Simulation summary

Compound; System; Method; Remark; Result
amorphous Ta2O5 with 4.7 OH per nm²; "reaction O-H* + O-AlMe2* → (O)2AlMe* + CH4 (later ligand exchange; following O-H* + AlMe3 → O-AlMe2* + CH4; the grafted Al is bonded to one O and one OH of the surface), 1.27 nm² cell"; r2SCAN+rVV10; "not checked against measurements; one patch of a glass that a learned potential made"; "ΔE_rxn (separated products) -0.05 eV; reaction energy to the separated products at the best site found -0.85 eV; reaction energy with products still adsorbed -0.30 eV; E_des of the gaseous product 0.26 eV"
amorphous BN with sp² bonding; reaction B-N + HCl → B-Cl + H-N of one molecule with one B-N bond, at one 1.46 Å bond picked as typical, with the attacked B bonded to 3 N, and the leaving N to 3 B at angles of 121° and 129° to the bond; r2SCAN+rVV10; "this method missed its lab check on reaction energies; the glass is a bond-switching model; the molecule splits at another bond first"; energy of reaction from the separated gas molecule and glass, negative when energetically favored 0.08 eV